## the aqueous equilibrium [Cu(H2O)6]²⁺ + SO3²⁻ ⇌ [Cu(SO3)(H2O)3] + 3 H2O, ligand, in any protonation state: sulfite
LC-ωPBE-D3(BJ)/SMD//B3LYP-D4 with no outer waters results
remark: the same calculation in ωB97M-V/SMD missed its lab check; the method's mean absolute error on like measurements is 8.8 log units
log10 of the association constant at 25 °C: 22.9

## the gas-phase reaction RuF5 + H2 → RuHF4 + HF
ωB97M-V//PBE0-D3(BJ) results
remark: not checked against measurements
reaction enthalpy change, ΔH_rxn (298 K): -95.6 kJ/mol
reaction free energy at 298 K and 1 bar: -103 kJ/mol
reaction free energy at 500 K and 1 bar: -107 kJ/mol
reaction free energy at 700 K and 1 bar: -111 kJ/mol